crystal  case  theory  remark  γ_DW [mJ/m²]  energy barrier for collective wall migration by one step (O remains in its cation tetrahedron) [mJ/m²]
the 180° domain wall on (100) in polar orthorhombic (Pca21) Hf0.5Zr0.5O2  with the tetragonal pattern kept and the polar layers in register, cations ordered in planes that alternate along c, at -2% biaxial strain across the polar axis  r2SCAN+rVV10  not checked against measurements; the cell's two walls differ  293.5  77.0